Simulation summary

Compound & Symmetry & Functional & Result \\
\hline
RbPuO$_3$Cl & P2$_1$/m, No. 11 & r2SCAN meta-GGA & nearest-neighbour Pu–O distance 1.77 Å; nearest-neighbour Rb–O distance 2.84 Å; nearest-neighbour Cl–O distance 2.94 Å \\
La2Zn7Sn & P-4m2 & r2SCAN meta-GGA & principal EFG component V$_{zz}$ at the La site 6.37 ×10²¹ V/m²; La quadrupolar asymmetry parameter η$_Q$ 0.68; absolute value of eQV_zz/h at the lanthanum nucleus 31.7 MHz; highest nuclear quadrupole resonance frequency of lanthanum 6.47 MHz; principal EFG component V$_{zz}$ at the Sn site -12.0 ×10²¹ V/m²; Sn quadrupolar asymmetry parameter η$_Q$ 0.00 \\
Ba$_2$AgCuSe$_2$F$_2$ & P$\bar{4}$m2, No. 115 & r2SCAN shifted to the HSE06 gap & ordinary refractive index at 589 nm 2.49; refractive index n$_c$ at 589 nm 2.33 \\
Ta$_6$Nb$_3$Mo & P2$_1$/m, No. 11 & r2SCAN meta-GGA & calculated band gap E$_g$ 0.00 eV \\
Ba$_3$Ti$_2$NbO$_9$ & P$\bar{3}$m1, No. 164 & r2SCAN+U & enthalpy of formation -3.36 eV per atom \\
Pd2AgAl & P4/mmm & r2SCAN meta-GGA & mean Bader atomic volume of palladium 19.1 Å^3; mean Bader atomic volume of silver 16.5 Å^3; mean Bader atomic volume of aluminum 5.6 Å^3 \\
RbK2AgBr5 & Cmc21 & r2SCAN+rVV10 & magnetization M 0.00 μB/atom \\
Ba$_2$BiAlO$_6$ & Fm$\bar{3}$m, No. 225 & r2SCAN shifted to the HSE06 gap & direct optical absorption coefficient α at λ = 589 nm 7.6 per μm; theoretical maximum power conversion efficiency of a 0.5 μm thick solar cell from direct absorption 21.0 % \\
Sr2PtAl & Amm2 & r2SCAN meta-GGA & unscreened Drude ħω_p 3.66 eV; minimum unscreened plasma energy over polarizations 2.14 eV; lowest bulk plasmon energy 6.67 eV; plasmonic figure of merit −ε′/ε″ at 633 nm 0.57; opaque-surface solar absorptance α$_{sol}$ 42 %; VLT (10 nm film) 48 % \\
Bi$_3$(Se$_2$O$_5$)(SeO$_3$)$_3$F & P2$_1$, No. 4 & r2SCAN meta-GGA & electron effective mass m* 2.40 m_0 \\
Mg$_2$TaRh$_5$B$_2$ & P4/mbm, No. 127 & r2SCAN meta-GGA & absorptive part of the interband relative permittivity at 0.5 eV 58; absorptive part of the interband relative permittivity at 0.75 eV 36; absorptive part of the interband relative permittivity at 1 eV 26; absorptive part of the interband relative permittivity at 1.25 eV 20; absorptive part of the interband relative permittivity at 1.5 eV 18; absorptive part of the interband relative permittivity at 2 eV 17 \\
KNa2AsBr6 & R3 & r2SCAN+rVV10 shifted to the HSE06 gap & direct absorption edge (α = 1 μm⁻¹) 4.09 eV; calculated onset energy in excess of the band gap E$_g$ 0.02 eV; direct absorption edge (α = 10 μm⁻¹) 4.09 eV; direct optical absorption coefficient α at λ = 589 nm 0.00 per μm; theoretical maximum power conversion efficiency of a 0.5 μm thick solar cell from direct absorption 0.0 % \\
CaMnB$_4$ & Cmmm, No. 65 & r2SCAN meta-GGA & V/N 9.7 A^3/atom \\
SrMn(AsO$_4$)$_2$ & C2/m, No. 12 & r2SCAN+U & linear pressure coefficient of E$_g$ 36.8 meV/GPa; calculated volume deformation potential of the band gap a$_V$ -2.30 eV; calculated hydrostatic deformation potential of the lowest direct gap (dE/d ln V) -2.05 eV; d ln M/d ln V 0.21; modulus of hydrostatic compression 62.4 GPa \\
La$_2$Pd$_4$InSn$_3$ & P$\bar{4}$m2, No. 115 & r2SCAN meta-GGA & absorptive part of the interband relative permittivity at 0.5 eV 61; absorptive part of the interband relative permittivity at 0.75 eV 32; absorptive part of the interband relative permittivity at 1 eV 20; absorptive part of the interband relative permittivity at 1.25 eV 18; absorptive part of the interband relative permittivity at 1.5 eV 14; absorptive part of the interband relative permittivity at 2 eV 13 \\
BaTiV$_2$O$_8$ & C2/m, No. 12 & r2SCAN meta-GGA & electron effective mass m* 1.30 m_0 \\